Calculated properties

Compound; System; Method; Remark; Result
clean ruthenium (0001) surface; "reaction [I]* + Hf(NMe2)4 → NMe2* + [I]Hf(NMe2)3 (Hf(NMe2)4 = tetrakis(dimethylamido)hafnium) at a full inhibitor layer of iodoethane (bound by EtI → C2H4* + I* + ½ H2; 2.5 per nm²), 1.57 nm² of surface per supercell"; rev-vdW-DF2//r2SCAN+rVV10; not checked against measurements; "reaction energy with the products still adsorbed, referenced to the separated reactants 0.53 eV; overall reaction energy, separated reactants to separated products 1.53 eV"
amorphous InGaZnO4 (cooled at 3 K/ps); O atom (bonded to 2 In and 2 Zn at 2.03 to 2.14 Å), defect-free, quenched sample 1; LAK on r2SCAN geometries; "such values missed their lab check; a learned potential made the glass; the sign means little, as η is near 1"; NQCC C_Q for ¹⁷O -1.28 MHz
gas-phase dissociation SnCl2(NMe2) → SnCl2 + NMe2; -; ωB97M-V//ωB97X-D3(BJ); not checked against measurements; D_0 1.03 eV
short-circuited SrRuO3/PbTiO3/SrRuO3 (001) capacitor with a tetragonal P4mm film and RuO2-terminated electrodes; 25 cation layers, PbO-terminated, cubic perovskite SrRuO3 strained to match the film, abrupt interfaces, single domain; RPBE on r2SCAN+rVV10 geometries; "the same calculation in HSE06 missed its lab check; carriers spilled into the film in r2SCAN+rVV10, so barriers and fields reflect a pinned band edge, not the interface"; "electron injection barrier at the electrode from which the polarization points away 1.13 eV; n-type Schottky barrier with polarisation pointing towards the interface -0.13 eV; Φp (P pointing away from the interface) 0.61 eV; p-type Schottky barrier with polarisation pointing towards the interface 1.87 eV"
amorphous Al2O3 with 7.2 OH per nm²; "reaction MoOF4 → MoOF3* + F* at a full inhibitor layer of bis(dimethylamino)dimethylsilane (bound by SiMe2(NMe2)2 + H* → SiC4H12N* + C2H7N; 1.8 per nm²), 1.11 nm² cell, gas at 10 Pa"; transition-state theory on r2SCAN+rVV10; "not checked against measurements; from a constrained structure, not a true saddle; one patch of a glass that a learned potential made; the product can fall back, so it assumes a further step that takes 1 s; the slab has a lower form; the top may be a constrained point on the way into the layer; with estimated vibrations"; "log10 of the net rate per site in s⁻¹ at 250 °C, for this reaction in the absence of competing ones 0.7; log10 of the net rate per site in s⁻¹ at 400 °C, for this reaction in the absence of competing ones -2.4; log10 of the net rate per site in s⁻¹ at 550 °C, for this reaction in the absence of competing ones -4.5"
the gas-phase dissociation MoO2I2⁻ → MoOI2⁻ + O; -; ωB97M-V//ωB97X-D3(BJ); "not checked against measurements; unsure, as CCSD(T) disagrees"; 0 K dissociation energy 6.27 eV
gas-phase reaction of Ru(dmbd)(CO)2 with HCl yielding RuH(dmbd)Cl(CO)2 via oxidative addition; dmbd: 2,3-dimethylbutadiene; ωB97X-D3(BJ); "a species has a lower, rearranged form; the path may end in a higher isomer of the product"; Hirshfeld partial charge on Ru in the reaction product 0.30 e
loss of one O atom from adsorbed MoO2Br2 to the surface, forming MoOBr2* and O*, on Si-terminated MoSi2(112) in the tetragonal phase; -; RPBE//rev-vdW-DF2; -; "activation barrier relative to the adsorbed reactant 0.40 eV; transition-state energy relative to the gas-phase reactant -1.03 eV"
GaN; beryllium substituting for gallium (Be_Ga), defects of charge -1 at 1 × 10²⁰ cm⁻³, no scattering by free electrons or holes; r2SCAN + T-matrix and Boltzmann transport; "this method missed its lab check on dopants that give free carriers; the defect's scattering is probably a little low"; "average inverse relaxation time for phonon-defect scattering at 1 THz (force-constant change ΔK only) 0.0066 ns⁻¹; average inverse relaxation time for phonon-defect scattering at 1.5 THz (force-constant change ΔK only) 0.045 ns⁻¹; average inverse relaxation time for phonon-defect scattering at 2 THz (force-constant change ΔK only) 0.19 ns⁻¹; average inverse relaxation time for phonon-defect scattering at 3 THz (force-constant change ΔK only) 1.6 ns⁻¹; average inverse relaxation time for phonon-defect scattering at 4 THz (force-constant change ΔK only) 11 ns⁻¹; average inverse relaxation time for phonon-defect scattering at 6 THz (force-constant change ΔK only) 32 ns⁻¹"
transition state for MoO2Br2 + cyclo[OSiH2OSiH2OSiH2OSiH2] → MoO2(OSiH2OSiH2OSiH2OSiH2Br)Br in the gas phase; "singlet path; second reactant: a molecular model of a siloxane ring of four Si; surface modeled: silica"; ωB97X-D3(BJ); -; "absolute frequency of the imaginary mode 39 cm⁻¹; Hirshfeld fragment charge (first reactant) 0.07 e"
F2 adsorbed on chlorinated monoclinic HfO2(-111), with 2.3 terminal Cl and 6.9 bridging Cl per nm²; coverage 0.76 per nm², intact; ωB97M-V//r2SCAN+rVV10; "not checked against measurements; at best metastable, as a reacted form is lower in r2SCAN+rVV10"; energy of adsorption, negative when adsorption is favorable 0.27 eV
gas-phase reaction SiMe2(OMe)2 + NH3 → SiMe(NH2)(OMe)2 + CH4; -; ωB97M(2)//PBE0-D3(BJ); -; molar enthalpy of reaction, Δ_rH_m, at 298 K -65.8 kJ/mol
the aqueous cleavage of the Hf-N bond of Hf(OH)3-NH2 (a cluster model of the oxidised surface of a nitride of Hf) by HF; 3 further explicit waters, etchant at 1 mol/L, a path on which the metal first binds the new group; ωB97M-V/SMD//B3LYP-D4; "this method missed its lab check; the metal has fewer neighbors than in many solids, so may react far more easily than its film; the metal may hold too few waters; ωB97M-V's barriers on metals are below measured ones"; "gas-phase electronic energy term in the Gibbs free energy barrier ΔG‡ at 25 °C 58.7 kJ/mol; continuum solvation contribution to the Gibbs energy of activation at 25 °C -2.8 kJ/mol; vibrational zero-point term in the activation Gibbs energy at T = 25 °C 1.0 kJ/mol; thermal enthalpy term ΔH‡_therm of the Gibbs energy of activation at 25 °C -2.2 kJ/mol; activation entropy term −TΔS‡ at 25 °C 3.9 kJ/mol"
the aqueous conversion of [VO(C2O4)(OH)(H2O)2] (distorted octahedral, singlet, ligand bound by 2 carboxyl O) to [VO2(C2HO4)(H2O)2] (octahedral, singlet, ligand bound by 2 carboxyl O, protonated at carboxyl O); "balanced by liquid water; ligand, in any protonation state: oxalate"; ωB97M-V/SMD//B3LYP-D4 with no outer waters; not checked against measurements; ΔG° at 25 °C 9.1 kJ/mol
CH2C on Al-terminated θ-CuAl2(001); -; RPBE//rev-vdW-DF2; the same calculation in rev-vdW-DF2 missed its lab check; formation energy (reference species: CH4(g), H2(g)) 2.81 eV
the aqueous cleavage of the Ga-P bond of Ga(OH)2(H2O)-PH2 (a cluster model of GaP) by HF; 4 further explicit waters, etchant at 1 mol/L, a path on which the metal first binds the new group; ωB97M-V/SMD//B3LYP-D4; "this method missed its lab check; the metal has fewer neighbors than in many solids, so may react far more easily than its film; the metal may hold too few waters; ωB97M-V's barriers on metals are below measured ones"; "overall free-energy barrier ΔG‡ (25 °C, largest climb from the reactants or any earlier minimum, even an off-pathway one) 73.3 kJ/mol; log10 of the Eyring rate constant per bond (s⁻¹) at 25 °C and 1 M etchant -0.1"